Simulation summary

At the rev-vdW-DF2 level, the CsCl-type RuSi(110) slab with one Rh-for-Si substitution 2.1 Å below its Ru/Si-terminated surface shows a height of the rhodium atom over the uppermost atoms of the pristine surface of -2.09 angstrom, a distance of Rh from the ideal lattice position of 0.01 angstrom, a shortest Rh–Ru distance of 2.53 angstrom, a shortest Rh–Si distance of 2.85 angstrom, a net Bader charge of Rh of -0.15 e and a largest atomic displacement in the host lattice of 0.12 angstrom.
At the rev-vdW-DF2 level, Rh substituting for one Si atom at a depth of 5.1 Å in Si/Ti-terminated Ti₅Si₃(0001) shows a height of the rhodium atom over the uppermost atoms of the pristine surface of -5.10 angstrom, a distance of Rh from the ideal lattice position of 0.08 angstrom, a shortest Rh–Ti distance of 2.60 angstrom, a shortest Rh–Si distance of 2.84 angstrom, a net Bader charge of Rh of -1.78 e and a largest atomic displacement in the host lattice of 0.11 angstrom.
According to rev-vdW-DF2, the Rh_Si defect in the topmost plane of the Si-terminated (101̄2) surface of TaSi₂ (Rh displaced from the lattice site after relaxation) has a height of the rhodium atom over the uppermost atoms of the pristine surface of 0.10 angstrom, a distance of Rh from the ideal lattice position of 1.36 angstrom, a shortest Rh–Si distance of 2.29 angstrom, a shortest Rh–Ta distance of 2.62 angstrom, a net Bader charge of Rh of -1.05 e and a largest atomic displacement in the host lattice of 0.34 angstrom.